tetragonal CoPt4 in I4/m; r2SCAN+SOC; average DOS within approximately ±0.4 eV of the Fermi level 1.000 states/eV per atom; largest atomic spin magnetic moment 2.219 Bohr magnetons; largest magnitude of the atomic orbital moment μL 0.053 Bohr magnetons
BaMn2Pb2 in Fmmm; optB88-vdW; average DOS within approximately ±0.4 eV of the Fermi level 0.790 states/eV per atom; spin polarisation in the vicinity of the Fermi level -31.13 %; largest atomic spin magnetic moment 3.649 Bohr magnetons
monoclinic ZrPdGa in Cm; PBEsol; average DOS within approximately ±0.4 eV of the Fermi level 0.693 states/eV per atom; max. Γ phonon freq. (computed cell) 225.4 cm-1
monoclinic Ni2AuCu in C2/m; r2SCAN (remark: doubtful); average DOS within approximately ±0.4 eV of the Fermi level 0.859 states/eV per atom; max. Γ phonon freq. (computed cell) 247.7 cm-1
rhombohedral Rb2FeRuO6 in R3m; r2SCAN; average DOS within approximately ±0.4 eV of the Fermi level 0.202 states/eV per atom; spin polarisation in the vicinity of the Fermi level 6.92 %; max. Γ phonon freq. (computed cell) 700.5 cm-1; largest atomic spin magnetic moment 1.644 Bohr magnetons
monoclinic MgPd2Ag in C2/m; HSE06; average DOS within approximately ±0.4 eV of the Fermi level 0.204 states/eV per atom
LaW2Ge2C in P4/mmm; rev-vdW-DF2; average DOS within approximately ±0.4 eV of the Fermi level 0.473 states/eV per atom
cubic NbRhNi4 in F-43m; r2SCAN; average DOS within approximately ±0.4 eV of the Fermi level 1.086 states/eV per atom
rhombohedral Nb4Ru in R-3m; SCAN; average DOS within approximately ±0.4 eV of the Fermi level 0.647 states/eV per atom
MoZr3Nb2N6 in P-6m2; optB88-vdW; average DOS within approximately ±0.4 eV of the Fermi level 0.452 states/eV per atom
orthorhombic Sc2Co5IrB4 in Cmmm; r2SCAN; average DOS within approximately ±0.4 eV of the Fermi level 0.489 states/eV per atom; max. Γ phonon freq. (computed cell) 755.1 cm-1
orthorhombic SrNiRuGe2 in F222; HSE06; average DOS within approximately ±0.4 eV of the Fermi level 0.258 states/eV per atom
Nb2Ni3RhAl6 in I4mm, at 10 GPa; optB86b-vdW; average DOS within approximately ±0.4 eV of the Fermi level 0.453 states/eV per atom
tetragonal Al2PN in P4/mmm; PBEsol; average DOS within approximately ±0.4 eV of the Fermi level 0.180 states/eV per atom; max. Γ phonon freq. (computed cell) 545.8 cm-1
monoclinic K3CrMo2O6 in C2/m; LDA (remark: not the ground state); average DOS within approximately ±0.4 eV of the Fermi level 0.260 states/eV per atom; spin polarisation in the vicinity of the Fermi level 10.31 %; largest atomic spin magnetic moment 2.572 Bohr magnetons
orthorhombic ZrNbB4 in Pmmm, periodic 1/1 multilayer; PBEsol; average DOS within approximately ±0.4 eV of the Fermi level 0.251 states/eV per atom; Hill shear modulus 230.4 GPa; Young's modulus (Voigt–Reuss–Hill average) 540.2 GPa; polarization-averaged intraband plasma energy 6.461 eV; mean ρ0 × λ over crystal directions 9.709 10⁻¹⁶ Ω m²; Poisson's ratio νH in the Hill approximation 0.172
Y6LuScO2 in Fm-3m; rVV10; average DOS within approximately ±0.4 eV of the Fermi level 1.169 states/eV per atom; Y3ScO–Y3LuO mixing energy (Pm-3m endmembers as reference) 1.044 meV atom⁻¹
orthorhombic NbW3Si8 in Pmmm; r2SCAN; average DOS within approximately ±0.4 eV of the Fermi level 0.206 states/eV per atom
trigonal VTaNbC3 in P-3m1; r2SCAN+rVV10; average DOS within approximately ±0.4 eV of the Fermi level 0.401 states/eV per atom
orthorhombic Sc3Zr2TiCo6 in Cmmm, (001) biaxial strain, ε = +2.4%; LDA; average DOS within approximately ±0.4 eV of the Fermi level 0.924 states/eV per atom; spin polarisation in the vicinity of the Fermi level 1.68 %; largest atomic spin magnetic moment 0.379 Bohr magnetons
Pt5Sn in P-1; HSEsol; average DOS within approximately ±0.4 eV of the Fermi level 0.506 states/eV per atom
tetragonal NbF4 in I4/mmm; vdW-DF2; average DOS within approximately ±0.4 eV of the Fermi level 0.650 states/eV per atom
orthorhombic RhAu in Fddd; PBEsol+SOC; average DOS within approximately ±0.4 eV of the Fermi level 1.278 states/eV per atom; largest atomic spin magnetic moment 0.667 Bohr magnetons; largest magnitude of the atomic orbital moment μL 0.028 Bohr magnetons
orthorhombic MgLaMn2Al in F222; PBEsol; average DOS within approximately ±0.4 eV of the Fermi level 0.968 states/eV per atom; spin polarisation in the vicinity of the Fermi level -0.38 %; largest atomic spin magnetic moment 1.009 Bohr magnetons